CoSi₂, densely packed step exposing a triangular microfacet (step B) on the (111) facet, fluorite structure, unreconstructed, terrace ending in a whole Si-Co-Si layer, one layer high, from the vicinal (331) surface with terraces 7.6 Å wide, lowest-energy edge termination in PBEsol at midway chemical potentials, whose least coordinated atom is Co with 6 neighbours, stoichiometric, for the Co atom with 6 neighbours within 2.76 Å / PBEsol / outward displacement from the bulk site (normal to the vicinal surface) 0.00 Å / mean change in its bond lengths from the bulk -0.2 % / centre of its occupied d states (relative to the Fermi level) -1.95 eV